DFT results

## Co (space group P63/mmc), randomly placed interstitial H atoms, 3.1 per 100 lattice sites, begun with parallel moments
LDA on PBEsol geometries results
mean absolute local magnetic moment: 1.45 μ_B
largest local magnetic moment magnitude: 1.56 μ_B